Simulation summary

- gas-phase negative ion formation via e⁻ + SnF3(NH2) → SnF2(NH2) + F⁻: CCSD(T)//ωB97X-D3(BJ) (remark: not checked against measurements) minimum energy thermochemically required for the reaction at 0 K 1.43 eV